DFT results

We ran DFT-HSE06 on a neutral Fe-on-Ga antisite defect (site 2 of 3) in orthorhombic YFe6Ga6 (Immm) (26-atom cell, from the pure elements) (remark: doubtful: it includes the strain energy of another functional's geometry) and found that its formation energy is 0.6 eV.
We ran DFT-HSE06 on a neutral Fe vacancy defect (site 6 of 6) in monoclinic Fe6CoPtNi4 (Cm) (36-atom cell, from the pure elements) (remark: doubtful: it includes the strain energy of another functional's geometry) and found that its formation energy is 1.2 eV.
When a neutral K vacancy defect in orthorhombic KAgO2 (Pmmm) (32-atom cell, from the pure elements) is calculated with AM05 (remark: doubtful: it includes the strain energy of another functional's geometry), the formation energy is 3.0 eV.
When a neutral Se vacancy defect (next to 2 Ba, 1 Ca and 3 Sr) in monoclinic BaSr2CaSe4 (P2/m) (32-atom cell, from the pure elements) is calculated with DFT-PBEsol, the formation energy is 4.4 eV.
We ran MACE-MPA-0 (machine-learned potential) on a neutral Fe-on-Al antisite (site 3 of 3) in FeIr4Al3 (P4/mmm) (32-atom cell, from the pure elements) and found that its formation energy is 2.0 eV.
We ran MS-PBEl on a neutral Al vacancy defect (site 3 of 3) in tetragonal AgAl6 (I4/mmm) (35-atom cell, Ag-rich) and found that its formation energy is 0.7 eV.
When a neutral La vacancy (next to 8 La and 4 Y) in La6YAl (P4/mmm) (32-atom cell, from the pure elements) is calculated with WC (remark: doubtful: it includes the strain energy of another functional's geometry), the formation energy is 2.1 eV.
When a neutral Pt self-interstitial in trigonal CaPtGe (P31m) (27-atom cell, from the pure elements) is calculated with PET-OMat-S (machine-learned potential), the formation energy is 1.0 eV.
We ran DFT-r2SCAN on a neutral Au-on-Ag antisite (next to 4 Ag, 6 Au and 2 Sn) in Au5Ag6Sn (Immm) (36-atom cell, from the pure elements) and found that its formation energy is 0.0 eV.
We ran rev-vdW-DF2 on a neutral H interstitial in Pd2AuIn (P4/mmm) (32-atom cell, from the pure elements) (remark: doubtful: it includes the strain energy of another functional's geometry) and found that its formation energy is 0.4 eV.
We ran r2SCAN+rVV10 on a neutral Au vacancy defect (site 2 of 5) in orthorhombic TaAu5 (Amm2) (36-atom cell, Ta-rich) (remark: doubtful: it includes the strain energy of another functional's geometry) and found that its formation energy is 1.3 eV.
We ran DFT-HSE06 on neutral Ar in an interstitial position in rhombohedral Sc8CS4 (R-3m) (26-atom cell, from the pure elements) (remark: doubtful: it includes the strain energy of another functional's geometry) and found that its formation energy is 4.5 eV.